Computed values

## substitutional Nb on the Mo site next to Te vacancy in freestanding 2H-MoTe2 monolayer
dielectric-dependent range-separated hybrid r2SCAN results
remark: such values missed their lab check
transition level above valence band (+1/0): -0.05 eV
transition level below conduction band (+1/0): 1.95 eV
transition level relative to the vacuum level (+1/0): -5.45 eV
transition level above valence band (0/-1): 0.75 eV
transition level below conduction band (0/-1): 1.15 eV
transition level relative to the vacuum level (0/-1): -4.65 eV